Calculated properties

HSE06+D3(BJ) gives WSTe (P1) (remark: doubtful: it includes the strain energy of another functional's geometry) an energy difference ΔE with respect to the R3m arrangement having 40% dissimilar-atom pairs of -20.27 meV per atom.